Calculated properties

We ran DFT-LDA on a free-standing 2D crystal of Ni5Se2Si [I4/mmm, No. 139] (3 layers) and found that its work function is 4.85 eV.
When Na substituting for Sr in SrLaPd2As2 [P-3m1] (1 in 4) is calculated with DFT (PBEsol) (remark: doubtful), the density of states within about 0.4 eV of the Fermi level is 0.391 states/eV per atom.